Simulation summary

1. Mg2CdSe3 (Cc): r²SCAN+rVV10 mh at 9° to the (001) plane normal 0.78 mₑ, hole effective mass mh* at 9° from [100] 1.4 mₑ, hole eff. mass (b direction) 1.7 mₑ
2. Li2GdYF8 (I-4): r²SCAN valence-band hole effective mass within the ab plane 24 mₑ, c-axis hole mass mh,c 21 mₑ
3. NaSrAuSe2 (P2/c): r²SCAN+rVV10 effective mass of holes at an angle of 16° to [10−1] 0.55 mₑ, effective hole mass along a direction tilted 20° from the normal to the b–c plane 0.74 mₑ, hole eff. mass (b direction) 1.1 mₑ
4. Ba6Rh2PBr3 (C2/m): r²SCAN+rVV10 hole effective mass mh* at 4° from [100] 1.9 mₑ, hole eff. mass (b direction) 2.3 mₑ, mh at 4° to the (001) plane normal 21 mₑ
5. KRhGeO4 (Imma): r²SCAN hole eff. mass (b direction) 1.9 mₑ, mh* (∥ a) 14 mₑ
6. Ca4(CN2)N2 (Pnma): r²SCAN hole eff. mass (b direction) 1.5 mₑ, c-axis hole mass mh,c 39 mₑ
7. Na2AgMnF8 (Cmmm): r²SCAN+U c-axis hole mass mh,c 1.5 mₑ, mh* (∥ a) 7.1 mₑ
8. SrInSnH (P3m1): r²SCAN+rVV10 valence-band hole effective mass within the ab plane 0.13 mₑ, c-axis hole mass mh,c 0.72 mₑ
9. LiGeBS4 (I-4): r²SCAN valence-band hole effective mass within the ab plane 1.2 mₑ, c-axis hole mass mh,c 0.71 mₑ
10. Na2LaInCl6 (R3): r²SCAN+rVV10 valence-band hole effective mass within the ab plane 11 mₑ, c-axis hole mass mh,c 3.6 mₑ
11. SnIrSe (P2_1/c): r²SCAN mh at 4° to the (001) plane normal 0.29 mₑ, hole effective mass mh* at 4° from [100] 0.46 mₑ, hole eff. mass (b direction) 0.49 mₑ
12. MnTh2Se5 (C2/c): r²SCAN+rVV10 effective hole mass along a direction tilted 9° from the normal to the b–c plane 0.47 mₑ, hole eff. mass (b direction) 0.90 mₑ, hole effective mass mh* at 9° from [001] 1.3 mₑ
13. TlSc5S8 (C2/m): r²SCAN hole eff. mass (b direction) 0.45 mₑ, mh* normal to the bc plane 0.69 mₑ, c-axis hole mass mh,c 2.3 mₑ
14. C24H20BrNO3 (P1): r²SCAN+rVV10 effective mass of holes at an angle of 8° to [101] 20 mₑ, effective mass of holes at an angle of 21° to [1−10] 40 mₑ
15. TlCu2AsCl6 (R-3): r²SCAN+rVV10 valence-band hole effective mass within the ab plane 5.2 mₑ, c-axis hole mass mh,c 20 mₑ
16. KMgMoCl6 (P-31c): r²SCAN+U+rVV10 valence-band hole effective mass within the ab plane 8.0 mₑ, c-axis hole mass mh,c 14 mₑ